the conversion of [LaF3(H2O)5] to [LaF3(OH)(H2O)3]⁻ in water by H⁺ dissociation coupled with H2O elimination was studied in PBE0-D3(BJ)/SMD//B3LYP-D4 with no outer waters and a literature proton hydration energy (remark: the same calculation in ωB97M-V/SMD missed its lab check; the method's mean absolute error on like measurements is 4.1 log units), where its pK_a at 25 °C equals 14.1.

Within LC-ωPBE-D3(BJ)/SMD//B3LYP-D4 with no outer waters and a literature proton hydration energy, the ionic dissociation of C3H7NO2S in liquid H2O yielding C3H6NO2S⁻ + H⁺ (ligand, in any protonation state: L-cysteinate) (remark: the same calculation in ωB97M-V/SMD missed its lab check; the method's mean absolute error on like measurements is 3.8 log units) is found to have a pK_a at 25 °C of 12.0.

the reaction [Pb(OH)(H2O)4]⁺ ⇌ [Pb(OH)2(H2O)2] + H2O + H⁺ in aqueous solution was studied in ωB97M-V/SMD//B3LYP-D4 with no outer waters and a literature proton hydration energy (remark: this method missed its lab check; the method's mean absolute error on like measurements is 4.1 log units), where its pK_a at 25 °C equals 7.4 and its standard Gibbs energy of reaction (ΔrG°) at 25 °C equals 42.3 kJ mol⁻¹.

the acid dissociation [VO(O2)(H2O)4]⁺ ⇌ [VO(O2)(OH)(H2O)3] + H⁺ in water (ligand, in any protonation state: peroxide) was studied in ωB97M-V/C-PCM//B3LYP-D4 with no outer waters and a literature proton hydration energy (remark: the same calculation in ωB97M-V/SMD missed its lab check), where its pK_a at 25 °C equals -2.4.

Within ωB97M-V/SMD//B3LYP-D4 with 12 explicit outer waters, the dissociation of aqueous [SnF3(OH)(H2O)2] into H⁺ and [SnF3(OH)2(H2O)]⁻ (remark: this method missed its lab check; the method's mean absolute error on like measurements is 1.6 log units) is found to have a pK_a at 25 °C of 3.9 and a standard Gibbs energy of reaction (ΔrG°) at 25 °C of 22.1 kJ mol⁻¹.

the aqueous equilibrium C6H21N4³⁺ ⇌ C6H20N4²⁺ + H⁺ (ligand, in any protonation state: triethylenetetramine) was studied in r2SCAN-D4/SMD//B3LYP-D4 with 12 explicit outer waters (remark: the method's mean absolute error on like measurements is 2.0 log units), where its pK_a at 25 °C equals 7.2.

C2HO4⁻ = C2O4²⁻ + H⁺ in water (ligand, in any protonation state: oxalate) was studied in ωB97M-V/SMD//B3LYP-D4 with 12 explicit outer waters plus a DLPNO-CCSD(T) correction found without them (remark: the method's mean absolute error on like measurements is 1.0 log units), where its pK_a at 25 °C equals 5.2.

Within DLPNO-CCSD(T)/CBS//B3LYP-D4 plus ωB97M-V/SMD solvation with no outer waters and a literature proton hydration energy, the aqueous equilibrium [Ru(NH3)4(H2O)2]²⁺ ⇌ [Ru(NH3)4(OH)(H2O)]⁺ + H⁺ (remark: the same calculation in ωB97M-V/SMD missed its lab check; the method's mean absolute error on like measurements is 4.4 log units) is found to have a pK_a at 25 °C of 15.2.

the dissociation of aqueous [Ga(C6H5O7)(H2O)3] into H⁺ and [Ga(C6H5O7)(OH)(H2O)2]⁻ (ligand, in any protonation state: citrate) was studied in PBE0-D3(BJ)/SMD//B3LYP-D4 with 12 explicit outer waters (remark: the same calculation in ωB97M-V/SMD missed its lab check; the method's mean absolute error on like measurements is 2.2 log units), where its pK_a at 25 °C equals 2.4.

the aqueous equilibrium [AlF2(H2O)4]⁺ ⇌ [AlF2(OH)(H2O)3] + H⁺ was studied in r2SCAN-D4/SMD//B3LYP-D4 with 12 explicit outer waters (remark: the same calculation in ωB97M-V/SMD missed its lab check; the method's mean absolute error on like measurements is 2.6 log units), where its pK_a at 25 °C equals 4.6.

Within r2SCAN-D4/SMD//B3LYP-D4 with 12 explicit outer waters, the aqueous equilibrium C6H14NO4⁺ ⇌ C6H13NO4 + H⁺ (ligand, in any protonation state: bicinate) (remark: the method's mean absolute error on like measurements is 2.0 log units) is found to have a pK_a at 25 °C of -1.9.

Within LC-ωPBE-D3(BJ)/SMD//B3LYP-D4 with no outer waters and a literature proton hydration energy, the aqueous equilibrium [TiO(C2H2O4)(H2O)4]²⁺ ⇌ [Ti(C2O4)(OH)(H2O)3]⁺ + H2O + H⁺ (ligand, in any protonation state: oxalate) (remark: the same calculation in ωB97M-V/SMD missed its lab check; the method's mean absolute error on like measurements is 4.1 log units) is found to have a pK_a at 25 °C of -9.2.

the conversion of aqueous [Sn(C3H4N2)(H2O)3]²⁺ to [Sn(C3H4N2)(OH)(H2O)]⁺ and H⁺ accompanied by loss of one H2O (ligand, in any protonation state: imidazole) was studied in ωB97M-V/SMD//B3LYP-D4 with 12 explicit outer waters plus a DLPNO-CCSD(T) correction found without them (remark: the same calculation in ωB97M-V/SMD missed its lab check; the method's mean absolute error on like measurements is 1.9 log units), where its pK_a at 25 °C equals -1.2.

the aqueous equilibrium [Zr(OH)3(H2O)3]⁺ ⇌ [Zr(OH)4(H2O)2] + H⁺ was studied in r2SCAN-D4/SMD//B3LYP-D4 with 12 explicit outer waters (remark: the same calculation in ωB97M-V/SMD missed its lab check; the method's mean absolute error on like measurements is 2.6 log units), where its pK_a at 25 °C equals 4.2.

Within PBE0-D3(BJ)/SMD//B3LYP-D4 with 12 explicit outer waters, C3H3O4⁻ = C3H2O4²⁻ + H⁺ in water (ligand, in any protonation state: malonate) (remark: the method's mean absolute error on like measurements is 1.6 log units; a structure keeps a stray imaginary mode) is found to have a pK_a at 25 °C of 4.8.

Within LC-ωPBE-D3(BJ)/SMD//B3LYP-D4 with no outer waters and a literature proton hydration energy, the aqueous equilibrium [CdCl2(H2O)4] ⇌ [CdCl2(OH)(H2O)2]⁻ + H2O + H⁺ (remark: the same calculation in ωB97M-V/SMD missed its lab check; the method's mean absolute error on like measurements is 4.1 log units) is found to have a pK_a at 25 °C of 11.6.